{"compound": "MgRh2IrO6", "space_group": "R3", "system": "at 300 K", "method": "DFT (r2SCAN)", "κL along a in a single 100 nm grain [W/mK]": 11, "intragranular κ_lat along the b axis (grain size 100 nm) [W/mK]": 11, "single-grain lattice thermal conductivity κl (c axis, 100 nm grain) [W/mK]": 10}
{"compound": "O₆Ti₂Zr", "space_group": "No. 8", "system": "at 300 kelvin", "method": "DFT (r2SCAN)", "κL along a in a single 100 nm grain [W/mK]": 2.0, "intragranular κ_lat along the b axis (grain size 100 nm) [W/mK]": 2.8, "single-grain lattice thermal conductivity κl (c axis, 100 nm grain) [W/mK]": 1.7}
{"compound": "Bi₂BrO₄Sm", "space_group": "No. 123", "system": "at 300 kelvin", "method": "DFT (r2SCAN)", "κL along a in a single 100 nm grain [W/mK]": 6.7, "intragranular κ_lat along the b axis (grain size 100 nm) [W/mK]": 6.7, "single-grain lattice thermal conductivity κl (c axis, 100 nm grain) [W/mK]": 0.79}
{"compound": "Ag₂InO₄Sc", "space_group": "No. 164", "system": "at 600 kelvin", "method": "DFT (r2SCAN)", "κL along a in a single 100 nm grain [W/mK]": 6.0, "intragranular κ_lat along the b axis (grain size 100 nm) [W/mK]": 6.0, "single-grain lattice thermal conductivity κl (c axis, 100 nm grain) [W/mK]": 7.1}
{"compound": "MgNiO₂", "space_group": "No. 123", "system": "at 300 kelvin", "method": "r²SCAN+U", "κL along a in a single 100 nm grain [W/mK]": 21, "intragranular κ_lat along the b axis (grain size 100 nm) [W/mK]": 21, "single-grain lattice thermal conductivity κl (c axis, 100 nm grain) [W/mK]": 15}
{"compound": "CrMnS₄Zn", "space_group": "No. 74", "system": "at 300 kelvin", "method": "DFT (r2SCAN)", "remark": "metallic, and in good metals electrons carry most of the heat; the lattice part leaves out scattering by electrons, so may be too high", "κL along a in a single 100 nm grain [W/mK]": 4.3, "intragranular κ_lat along the b axis (grain size 100 nm) [W/mK]": 5.4, "single-grain lattice thermal conductivity κl (c axis, 100 nm grain) [W/mK]": 4.6}
{"compound": "Ba₂MnO₆Ta", "space_group": "No. 139", "system": "at 600 kelvin", "method": "r²SCAN+U", "κL along a in a single 100 nm grain [W/mK]": 3.0, "intragranular κ_lat along the b axis (grain size 100 nm) [W/mK]": 3.0, "single-grain lattice thermal conductivity κl (c axis, 100 nm grain) [W/mK]": 2.4}
{"compound": "BaS₄Tm₂", "space_group": "No. 62", "system": "at 300 kelvin", "method": "r²SCAN+rVV10", "κL along a in a single 100 nm grain [W/mK]": 1.8, "intragranular κ_lat along the b axis (grain size 100 nm) [W/mK]": 3.9, "single-grain lattice thermal conductivity κl (c axis, 100 nm grain) [W/mK]": 1.8}
{"compound": "BiGaSe₅Sr₂", "space_group": "No. 36", "system": "at 300 kelvin", "method": "r²SCAN+rVV10", "κL along a in a single 100 nm grain [W/mK]": 1.9, "intragranular κ_lat along the b axis (grain size 100 nm) [W/mK]": 0.55, "single-grain lattice thermal conductivity κl (c axis, 100 nm grain) [W/mK]": 0.72}
{"compound": "TlCoPaS3", "space_group": "Cmcm", "system": "at 300 K", "method": "DFT (r2SCAN)", "remark": "metallic, and in good metals electrons carry most of the heat; the lattice part leaves out scattering by electrons, so may be too high", "κL along a in a single 100 nm grain [W/mK]": 0.92, "intragranular κ_lat along the b axis (grain size 100 nm) [W/mK]": 0.22, "single-grain lattice thermal conductivity κl (c axis, 100 nm grain) [W/mK]": 1.2}
{"compound": "layered double perovskite CuLa₂O₆Sn", "system": "at 600 kelvin", "method": "DFT (r2SCAN)", "κL along a in a single 100 nm grain [W/mK]": 1.7, "intragranular κ_lat along the b axis (grain size 100 nm) [W/mK]": 1.9, "single-grain lattice thermal conductivity κl (c axis, 100 nm grain) [W/mK]": 1.1}
{"compound": "CsHoS₄Si", "space_group": "No. 19", "system": "at 600 kelvin", "method": "r²SCAN+rVV10", "κL along a in a single 100 nm grain [W/mK]": 0.55, "intragranular κ_lat along the b axis (grain size 100 nm) [W/mK]": 0.77, "single-grain lattice thermal conductivity κl (c axis, 100 nm grain) [W/mK]": 0.28}
{"compound": "Ca₃Sb₄Sr₂", "space_group": "No. 14", "system": "at 600 kelvin", "method": "r²SCAN+rVV10", "κL along a in a single 100 nm grain [W/mK]": 0.42, "intragranular κ_lat along the b axis (grain size 100 nm) [W/mK]": 0.45, "single-grain lattice thermal conductivity κl (c axis, 100 nm grain) [W/mK]": 0.43}
{"compound": "ordered Ba₀.₅Sr₀.₅S", "space_group": "No. 166", "system": "at 300 kelvin", "method": "r²SCAN+rVV10", "κL along a in a single 100 nm grain [W/mK]": 3.8, "intragranular κ_lat along the b axis (grain size 100 nm) [W/mK]": 3.8, "single-grain lattice thermal conductivity κl (c axis, 100 nm grain) [W/mK]": 3.3}
{"compound": "Ho₂S₄Zn", "space_group": "No. 62", "system": "at 300 kelvin", "method": "DFT (r2SCAN)", "κL along a in a single 100 nm grain [W/mK]": 1.6, "intragranular κ_lat along the b axis (grain size 100 nm) [W/mK]": 2.4, "single-grain lattice thermal conductivity κl (c axis, 100 nm grain) [W/mK]": 2.0}
{"compound": "Cr₂MnSe₄", "space_group": "No. 12", "system": "at 600 kelvin", "method": "DFT (r2SCAN)", "κL along a in a single 100 nm grain [W/mK]": 1.2, "intragranular κ_lat along the b axis (grain size 100 nm) [W/mK]": 2.5, "single-grain lattice thermal conductivity κl (c axis, 100 nm grain) [W/mK]": 1.8}